First-principles data

According to r2SCAN ΔSCF on r2SCAN+rVV10 geometries, a surface Ni atom (bonded to H, 6 Al and 4 Ni; level with the adsorbate-free surface's top heavy atom) beside intact adsorbed SiHMe3 on pristine NiAl (110) facet (surface coverage 1.08 nm⁻²) (remark: its lab check passed, but had no case like this) has a Ni 2p3/2 BE (vs. EF, one-point calibration to experiment) of 852.68 eV, a Ni 2p3/2 CLS relative to the substrate component of -0.19 eV, a Ni 2p3/2 BE shift from the substrate line (initial-state part only) of -0.07 eV and a ΔBE_final(Ni 2p3/2) vs. substrate peak of -0.12 eV.

At the transition-state theory on r2SCAN-D4//PBE0-D3(BJ) level, the gas-phase reaction MoCl5 + NH3 → MoCl4(NH2) + HCl (remark: not checked against measurements; the barrier from the reactants' complex may be much higher) shows a lg(k′/s⁻¹) at 200 °C and 100 Pa coreactant partial pressure, pseudo-first-order of 0.7, a lg(k′/s⁻¹) at 300 °C and 100 Pa coreactant partial pressure, pseudo-first-order of 1.0 and a lg(k′/s⁻¹) at 400 °C and 100 Pa coreactant partial pressure, pseudo-first-order of 1.2.

According to HSE06 ΔSCF on r2SCAN+rVV10 geometries, an Al atom (bonded to 3 C, and to O of the surface) of intact adsorbed AlEt3 on HfO₂(-111) (monoclinic, hydroxylated, 2.3 terminal OH nm⁻² + 2.3 bridging OH nm⁻²) (surface coverage 0.76 nm⁻²) (remark: not checked against measurements; a bond of the surface opens) has an Al 2p3/2 core-level shift (CLS) referenced to Al with 3 bonded C neighbors in the isolated AlEt3 molecule of -1.60 eV.

At the DFT-PBEsol level, polar orthorhombic (Pca21) ZrO2 ((111) film at 0% biaxial strain, single domain, axis 1 the long one and 3 along the polarization as counted from fluorite) (remark: not checked against measurements) shows a C11 of 368 GPa, a C22 of 376 GPa, a C33 of 364 GPa, a C23 of 125 GPa, a C13 of 113 GPa and a C12 of 147 GPa.

At the DFT-HSE06 level, nitrogen vacancy (V_N) in the vicinity of the Si₄O₅N₂/Si(001) interface (a-Si₄O₅N₂, 1.9 Å from interface 2, 3-Si-bonded site, EF at Si VBM, chemical potential from the N₂ molecule) (remark: one site in one model; not checked against measurements) shows a defect formation energy in charge state -1 of 6.15 eV.

According to transition-state theory with Eckart tunneling on PW6B95-D3(BJ)//ωB97X-D3(BJ), the gas-phase silylation Co(acac)2 + SiH4 → Co(SiH3)(acac) + Hacac (Hacac: acetylacetone (enol), acac: acetylacetonate) (remark: not checked against measurements) has a decadic logarithm of the reaction rate constant in cm³ per molecule per second at 100 °C in the high-pressure limit of -34.7, a decadic logarithm of the reaction rate constant in cm³ per molecule per second at 200 °C in the high-pressure limit of -29.9, a decadic logarithm of the reaction rate constant in cm³ per molecule per second at 300 °C in the high-pressure limit of -26.8 and a decadic logarithm of the reaction rate constant in cm³ per molecule per second at 400 °C in the high-pressure limit of -24.6.

According to DFT-r2SCAN, an O vacancy in amorphous In-Zn oxide (In:Zn = 1:2) (156-atom sample no. 4) (remark: a learned potential made the glass; not checked against measurements; the RPA puts such levels lower in energy) has an energy separation EC − ET for the +2/0 transition between the lowest-energy sites of the two charge states of -0.69 eV.

According to ωB97M-V//ωB97X-D3(BJ), the removal of one neutral oxygen atom from a free, rearranged MoOS₂⁺ ion to leave MoS₂⁺ (remark: not checked against measurements; unsure, as CCSD(T) disagrees; spin-contaminated) has an energy of dissociation at 0 K of 5.63 eV.

According to DFT-r2SCAN, an O atom (bonded to 1 In and 3 Zn; 3.14 Å from the defect) at an O vacancy (charge 0; the missing O was bonded to 4 Zn; nearest metals Zn at 1.5 Å, Zn at 1.8 Å, Zn at 2.0 Å, Zn at 2.4 Å and Zn at 3.2 Å) in amorphous In-Zn oxide (In:Zn = 1:5) (remark: such values missed their lab check; a learned potential made the glass) has a C_Q(¹⁷O) of 0.99 MHz and a ηQ of 0.73.

According to PBE0-D3(BJ), the gas-phase reaction Ga(OEt)3 + NH3 → Ga(NH2)(OEt)2 + EtOH (remark: not checked against measurements) has an enthalpy of reaction at 298 K of 16.2 kJ/mol and a reaction entropy at 298 K and 1 bar of 36 J/(mol K).

According to r2SCAN+rVV10, KNbO₃ with the perovskite structure (R3m phase, (001) film, biaxial strain of 0%, a ≤ b in pseudocubic notation) (remark: this method missed its lab check; the cell is polar, so this may be a frozen ferroelectric's response; r2SCAN+rVV10 missed a lab check of how strain shifts anatase's soft mode) has a soft-mode frequency along the a axis of 209 1/cm, a soft-mode wavenumber along b of 209 1/cm, a frequency of the soft mode polarized along c of 211 1/cm, a soft-mode fraction of the ionic dielectric tensor component ε_ion,aa of 0.54, a relative weight of the soft mode in the phonon part of the permittivity (E ∥ b) of 0.54 and a fraction of the c-axis ionic permittivity due to the soft mode of 0.71.

At the LAK on r2SCAN geometries level, an O atom (neighbours Ga at 1.81 Å (which has 4 O), Ga at 1.84 Å (4 O), Ga at 2.27 Å (4 O); 2.72 Å from the defect) at an O vacancy holding one H (charge 0; as H on metal; the missing O was bonded to 2 Ga and 1 Zn; nearest metals Ga at 1.8 Å, Ga at 2.0 Å, Zn at 2.1 Å, Ga at 2.9 Å and Ga at 3.6 Å) in amorphous In-Ga-Zn oxide (In:Ga:Zn = 1:4:1) (remark: a learned potential made the glass; it may ionize in a larger cell; this form is never the stable one in HSE06) shows an atomic s spin population ρs in the PAW sphere of 0.014 electrons and an atomic p spin population (PAW sphere) of 0.036 electrons.

According to LC-ωPBE-D3(BJ)/SMD//B3LYP-D4 with no outer waters, the aqueous conversion of [Ce(C2H5NO2)(OH)(H2O)5]³⁺ (distorted dodecahedral, singlet, ligand bound by 2 carboxyl O, protonated at amine N) to [Ce(C2H5NO2)(OH)(H2O)6]³⁺ (dodecahedral, singlet, ligand bound by 1 carboxyl O, protonated at amine N) (balanced by liquid water; ligand, in any protonation state: glycinate) (remark: not checked against measurements) has a change in standard Gibbs free energy at 25 °C of 10.3 kJ/mol.

According to r2SCAN+rVV10, 5L-WS₂ in the AbA BcB AbA BaB AcA configuration (stacking order: bottom → top, anions: uppercase) (remark: not checked against measurements) has a change in average atomic-site electrostatic potential from layer 1 to layer 2 (numbered from the bottom up) of -46.2 mV, a 2D electron density gained by layer 2 from layer 1 beneath it of 1.66 ×10¹² cm⁻², a change in average atomic-site electrostatic potential from layer 2 to layer 3 (numbered from the bottom up) of 54.5 mV, a 2D electron density gained by layer 3 from layer 2 beneath it of -1.70 ×10¹² cm⁻², a change in average atomic-site electrostatic potential from layer 3 to layer 4 (numbered from the bottom up) of -0.3 mV and a 2D electron density gained by layer 4 from layer 3 beneath it of 0.00 ×10¹² cm⁻².

At the HSE06-D3(BJ)//r2SCAN+rVV10 level, the reaction NH3(g) + H* → NH2* + H2(g) (exchange with a surface group; the molecule's H atom bonds to the surface group's H atom, and the rest of the molecule stays on the surface) at a surface Al atom on H-terminated AlN(0001) (0.75 ML H coverage, 1.00 nm² surface cell) (remark: not checked against measurements) shows an adsorption energy prior to reaction, negative for binding of -2.74 eV, an energy of reaction between isolated reactants and isolated products of -1.47 eV, an energy of the adsorbed products relative to the separated reactants, before desorption of -1.89 eV and an E_des of the gaseous product of 0.42 eV.

According to r2SCAN + transition-state theory, interstitial H in amorphous In2O3 (180-atom sample no. 2) (remark: a learned potential made the glass; the activation energy is too high, to judge by measurements) has a log10 D (cm²/s) at 100 °C, q = +1 of -17.7, a log10 D (cm²/s) at 200 °C, q = +1 of -14.2, a log10 D (cm²/s) at 300 °C, q = +1 of -12.0 and a log10 D (cm²/s) at 400 °C, q = +1 of -10.5.

At the transition-state theory on r2SCAN+rVV10 level, the reaction Ta(NMe2)5 → Ta(NMe2)4* + NMe2* (Ta(NMe2)5 = pentakis(dimethylamido)tantalum) at a full inhibitor layer of bis(dimethylamino)dimethylsilane (bound by SiMe2(NMe2)2 → SiC6H17N2* + ½ H2; 1.9 per nm²), less one molecule per cell, on bare Ru(0001) (1.57 nm² cell, gas at 10 Pa) (remark: not checked against measurements; an unconfirmed saddle; the inhibitors move aside, over an unknown barrier; with estimated vibrations) shows a log10(A / s⁻¹) for the reaction from the adsorbed state at 250 °C of 9.0 and a log10 of the rate constant from the adsorbed state in s⁻¹ at 250 °C of 1.0.

According to ωB97X-D3(BJ), gaseous AsMe2(NHMe)⁺ (doublet, cation of: dimethyl(methylamino)arsine) has a vibrational zero-point energy of 3.526 eV.

At the CCSD(T)//ωB97X-D3(BJ) level, H⁻ formation from gaseous AsO₂H by electron-induced ion-pair dissociation, leaving AsO₂⁺ (remark: not checked against measurements) shows a thermodynamic threshold (T = 0 K) of 12.48 eV.

At the optB88-vdW//rev-vdW-DF2 level, CH3OH adsorbed on Pt(111) (remark: the same calculation in rev-vdW-DF2 missed its lab check on binding energies) shows an adsorption Gibbs free energy ΔG_ads(T, p) at T = 200 °C and p = 10 Pa, harmonic approximation of 0.56 eV, an adsorption Gibbs free energy ΔG_ads(T, p) at T = 300 °C and p = 10 Pa, harmonic approximation of 0.79 eV and an adsorption Gibbs free energy ΔG_ads(T, p) at T = 400 °C and p = 10 Pa, harmonic approximation of 1.02 eV.

According to r2SCAN+rVV10, anatase TiO2 with 1 Ga for Ti and 1 Ta for Ti in 16 formula units (lowest arrangement found, stress-free, space group Pmm2, the ideal anatase cell's axes a ≤ b) (remark: this method missed its lab check) has a soft-mode frequency along the a axis of 250 1/cm, a soft-mode wavenumber along b of 248 1/cm, a frequency of the soft mode polarized along c of 327 1/cm, a soft-mode fraction of the ionic dielectric tensor component ε_ion,aa of 0.58, a relative weight of the soft mode in the phonon part of the permittivity (E ∥ b) of 0.72 and a fraction of the c-axis ionic permittivity due to the soft mode of 0.35.

At the PBE0-D3(BJ) level, the gas-phase reaction SnMe3(OSiMe3) → SnMe3 + OSiMe3 shows a d(Sn-O) to the leaving ligand in the reactant of 1.976 Å, a Wiberg-Mayer bond order to the leaving group (total) of 0.68, a relaxed force constant of the dissociating bond of 299 N/m, a Q_Bader(L), L = leaving ligand, reactant geometry of -0.70 e and a non-ZPE-corrected dissociation energy to fragments in their unrelaxed geometries of 429 kJ/mol.

According to PBE0-D3(BJ) on r2SCAN+rVV10 geometries, the reaction Ta-O + H2 → Ta-H + H-O of one molecule with one Ta-O bond in glassy Ta₂O₅ (minimum over the sampled bonds of this type) (remark: barely checked against measurements; a learned potential made the glass; probably about 0.2 eV too low, to judge by coupled cluster on molecules; the search is unsure in glasses with a metal; reducing the cations instead may be far more favourable; the attacked bond doesn't fully break) has a ΔE‡ (relative to the separated gas molecule and glass) of 0.65 eV.

According to transition-state theory on rev-vdW-DF2//r2SCAN+rVV10, the reaction O-H* + TiCl4 → O-TiCl3* + HCl at a full inhibitor layer of acetic acid (bound by AcOH + OH* → C2H3O2* + H2O; 3.4 per nm²), less one molecule per cell, on non-crystalline SiO₂ with 4.1 surface OH groups per square nanometer (A = 1.45 nm², P = 10 Pa) (remark: not checked against measurements; one patch of a glass that a learned potential made; the slab has a lower form; with estimated vibrations) has an Arrhenius activation energy for reaction from the adsorbed state (250 °C) of 0.90 eV, a log10 of the rate constant from the adsorbed state in s⁻¹ at 250 °C of 4.4, a common logarithm of the rate coefficient for the reverse process (per second) at 250 °C of 6.7, an Arrhenius activation energy of the gaseous product's desorption step, 250 °C of 0.36 eV, a log10 k_des (k_des in s⁻¹) for the gaseous product at 250 °C of 11.7 and a log10 of the reactive sticking coefficient at 250 °C of -5.9.

According to transition-state theory on r2SCAN+rVV10, the reaction HfCpCl3 → Hf(C5H5)Cl2* + Cl* (HfCpCl3 = trichloro(cyclopentadienyl)hafnium) at a full inhibitor layer of (dimethylamino)trimethylsilane (bound by SiMe3(NMe2) → SiC5H14N* + ½ H2; 2.0 per nm²), less one molecule per cell, on bare tungsten(110) (A = 1.48 nm², P = 10 Pa) (remark: not checked against measurements; an upper limit; with estimated vibrations) has a log10 of the reactive sticking coefficient at 250 °C of 0.0.

According to DFT-r2SCAN, O_i near the SiO₂/Si₃N₄ interface (depth of 2.9 Å in amorphous Si₃N₄ from interface 1, 2 Si neighbor(s) in charge state +1, 2 Si neighbor(s) in charge state -2) (remark: one site in one model; a metastable level in HSE06; includes a wider rearrangement of the stack; not converged with the cell's size; the same calculation in HSE06 missed its lab check) has a 0/-1 trap level above the valence band edge of amorphous Si₃N₄ of 2.46 eV and a -1/-2 trap level above the valence band edge of amorphous Si₃N₄ of 2.09 eV.

According to transition-state theory on ωB97M-V, the gas-phase reaction Y(MeCp)3 + HF → Y(MeCp)2F + MeCpH (remark: not checked against measurements; the reactants first form a complex; the barrier from the reactants' complex may be much higher) has a lg(k′/s⁻¹) at 200 °C and 100 Pa coreactant partial pressure, pseudo-first-order of 6.8, a lg(k′/s⁻¹) at 300 °C and 100 Pa coreactant partial pressure, pseudo-first-order of 6.2 and a lg(k′/s⁻¹) at 400 °C and 100 Pa coreactant partial pressure, pseudo-first-order of 5.8.

At the optB88-vdW//rev-vdW-DF2 level, the dissociation of adsorbed CH₂CH(CH)O into adsorbed CH₂CH(C)O and H on Mo(111) (remark: the same calculation in rev-vdW-DF2 missed its lab check) shows a forward barrier Ea,fwd, referenced to the adsorbed reactant of 0.34 eV.

According to DFT-PBEsol, As migration by the interstitial mechanism in 4H-SiC in P63mc (path: the lowest for long-range travel within one plane, charge +3) (remark: not checked against measurements) has a lowest principal value of the elastic dipole difference, saddle point minus orientation-averaged ground state (positive = expansive) of -20.4 eV, a second-largest eigenvalue of the migration dipole tensor P_sad − ⟨Pgs⟩, ground state averaged over its orientations, positive sign for dilation of -15.1 eV and a largest eigenvalue of ΔPij = Pij(saddle) − ⟨Pij(ground state)⟩ averaged over orientations (positive for lattice expansion) of -6.5 eV.

According to rev-vdW-DF2, the elementary step NH₃* + Cl* ⟶ NH₂* + HCl* on Ni-terminated δ-phase Ni₂Si(100) (axes b < a < c) (remark: this method missed its lab check) has an E_act vs. separately adsorbed reactants of 1.39 eV.

At the DFT-r2SCAN level, a Ga atom (with a share of the trapped electrons; neighbours O at 1.90, 1.90 and 1.93 Å; nearest metal Ga at 2.60 Å; 1.36 Å from the defect) at an O vacancy (charge 0; the missing O was bonded to 3 Ga; nearest metals Ga at 1.4 Å, Ga at 1.6 Å, Ga at 2.1 Å, Ga at 3.0 Å and Ga at 3.4 Å) in non-crystalline Ga₂O₃ (remark: such values missed their lab check; a learned potential made the glass) shows a ⁷¹Ga quadrupole coupling C_Q (eQV_zz/h) of -18.5 MHz and a ηQ of 0.77.

According to DFT-r2SCAN, an interstitial N2 molecule in amorphous Ga-Zn oxide (Ga:Zn = 1:2) (at a site beside a void where it rests at charge 0 as an N2 molecule, with N bonded to Zn at 2.50 Å, and N bonded to no metal, Fermi level at the conduction band minimum, against N2 gas) (remark: a learned potential made the glass; not checked against measurements; without dispersion; one site in one model) has a formation energy in charge state 0 of 0.09 eV.